Simulation summary

When Ca5Mg2Ni2 (Cmce) is calculated with DFT (r2SCAN), the lightness (L*) is 81, the a* (CIELAB colour) is 3, the CIE b* is 3 and the CIE 1976 a,b chroma is 4.
We ran DFT (r2SCAN) on Ti6Pb2O (P-3m1) and found that its lightness (L*) is 75, its a* (CIELAB colour) is 2, its CIE b* is 2 and its CIE 1976 a,b chroma is 3.
We ran DFT (r2SCAN) on NbTcP (Pnma) and found that its lightness (L*) is 79, its a* (CIELAB colour) is 1, its CIE b* is 0.00 and its CIE 1976 a,b chroma is 1.
When BaAg2In (P6_3/mmc) is calculated with DFT (r2SCAN), the lightness (L*) is 83, the a* (CIELAB colour) is -9, the CIE b* is 19 and the CIE 1976 a,b chroma is 21.
When CaZr4N5 (Immm) is calculated with DFT (r2SCAN), the lightness (L*) is 83, the a* (CIELAB colour) is 1, the CIE b* is 73 and the CIE 1976 a,b chroma is 73.
When YIrGa3 (Pm-3m) is calculated with DFT (r2SCAN), the lightness (L*) is 75, the a* (CIELAB colour) is 0.00, the CIE b* is -1 and the CIE 1976 a,b chroma is 1.
We ran DFT (r2SCAN) on Y3Mg3Pd2Cu (P-62m) and found that its lightness (L*) is 83, its a* (CIELAB colour) is -1, its CIE b* is 10 and its CIE 1976 a,b chroma is 10.
When RhTe (P21/c) is calculated with DFT (r2SCAN), the lightness (L*) is 78, the a* (CIELAB colour) is 1, the CIE b* is 1 and the CIE 1976 a,b chroma is 2.
We ran DFT (r2SCAN) on ZrTiN2 (I41/amd) and found that its lightness (L*) is 85, its a* (CIELAB colour) is 6, its CIE b* is 34 and its CIE 1976 a,b chroma is 34.
We ran DFT (r2SCAN) on SrCaMg2Ni (P4/mmm) and found that its lightness (L*) is 78, its a* (CIELAB colour) is -2, its CIE b* is 3 and its CIE 1976 a,b chroma is 4.
We ran DFT (r2SCAN) on LaCu2GaGe (P4/nmm) and found that its lightness (L*) is 74, its a* (CIELAB colour) is 1, its CIE b* is 3 and its CIE 1976 a,b chroma is 3.
When V6RhAl (Pm-3) is calculated with DFT (r2SCAN), the lightness (L*) is 85, the a* (CIELAB colour) is -1, the CIE b* is 4 and the CIE 1976 a,b chroma is 4.
We ran DFT (r2SCAN) on Y3Mg4Pt4 (Immm) and found that its lightness (L*) is 83, its a* (CIELAB colour) is -1, its CIE b* is 9 and its CIE 1976 a,b chroma is 9.
We ran DFT (r2SCAN) on Sr4In3Ga (Pmm2) and found that its lightness (L*) is 79, its a* (CIELAB colour) is 1, its CIE b* is 1 and its CIE 1976 a,b chroma is 2.
We ran DFT (r2SCAN) on ScMg2Ga3 (P4/mmm) and found that its lightness (L*) is 85, its a* (CIELAB colour) is 1, its CIE b* is 1 and its CIE 1976 a,b chroma is 2.
When RhIr2Pt2 (C2/m) is calculated with DFT (r2SCAN), the lightness (L*) is 90, the a* (CIELAB colour) is 0.00, the CIE b* is 1 and the CIE 1976 a,b chroma is 1.